Computed values

r2SCAN meta-GGA gives UAu2Bi6 (P-3m1, #164) a net magnetic moment of 0.00 μB/atom.

r2SCAN meta-GGA gives SrAu2O2 (I41/amd, #141) a net magnetic moment of 0.00 μB/atom.

r2SCAN meta-GGA predicts that Au2Pb (Fd-3m, #227) has a net magnetic moment of 0.00 μB/atom.

HSE06+D3 gives TlSbO2 (C2/c) a net magnetic moment of 0.00 μB/atom.

r2SCAN meta-GGA gives ReOsIr (Pnma, #62) a net magnetic moment of 0.00 μB/atom.

r2SCAN+U predicts that KFePtF6 (F-43m, #216) has a net magnetic moment of 0.33 μB/atom.

DFT (PBE) gives Rb3NbSe4 (I-43m, #217) a net magnetic moment of 0.00 μB/atom.

r2SCAN meta-GGA gives LaMnIn (Imma, #74) a net magnetic moment of 0.00 μB/atom.

HSEsol gives CsIn4Br5 (I4/mmm, #139) a net magnetic moment of 0.00 μB/atom.

r2SCAN meta-GGA predicts that GaAl(PO4)2 (C2, #5) has a net magnetic moment of 0.00 μB/atom.

r2SCAN+rVV10 gives KMnSb (P4/nmm) a net magnetic moment of 0.00 μB/atom.

r2SCAN+U gives Cs5Ni2B3O10 (P2, #3) a net magnetic moment of 0.00 μB/atom.